Simulation summary

- unsupported (010) nanosheet comprising 6 cationic layers of m-Hf<sub>0.5</sub>Zr<sub>0.5</sub>O<sub>2</sub> (P21/c), clean slab, biaxial strain ε = -1.5%, Hf planes alternating with Zr planes: HSE06 on r2SCAN+rVV10 geometries (remark: not checked against measurements) specific surface energy (mean of both faces, relative to the equally strained crystal) 1.31 J/m2, energy relative to the unstrained bulk monoclinic (P21/c) phase 370.7 meV per cation, parent-crystal energy at the film's strain, referenced to the bulk monoclinic P21/c phase at zero strain 19.5 meV per cation, absolute vacuum-level difference between the two surfaces 0.03 eV
- substrate-free ZrO<sub>2</sub> film with a thickness of 8 cation layers, cut parallel to the (110) plane of the polar Pca21 crystal, P ∥ c, 4 H<sub>2</sub>O(ads) per face, 37 Å² cell: r2SCAN+rVV10 (remark: this method missed its lab check) specific surface energy (mean of both faces, relative to the crystal and free H2O at 0 K) -0.67 J/m2, E<sub>ads</sub> per H<sub>2</sub>O on the clean slab (negative if exothermic) -1.482 eV